At the optB88-vdW//rev-vdW-DF2 level, the reaction Al(C2H5)Cl2* → AlCl2* + C2H5* on Al-terminated RuAl(100) (remark: this method puts whole depositions too far uphill) shows a reaction energy (each species adsorbed separately) of 0.66 eV.